First-principles data

| Crystal | Symmetry | Theory | Result |
|---|---|---|---|
| intermetallic ZrPd₁₂In₃ | P4/mmm | r2SCAN | formation enthalpy -0.6 eV per atom |
| LiCrGeTe3 | P21/m | r²SCAN+rVV10 shifted to the HSE06 gap | calculated absorption onset energy minus bandgap 0.41 eV; lowest photon energy with direct absorption coefficient α_dir ≥ 10 μm⁻¹ 1.44 eV; α at 589 nm (direct transitions only) 38 per μm; ideal solar cell efficiency for a 0.5 μm thick absorber with direct absorption only 18.4 % |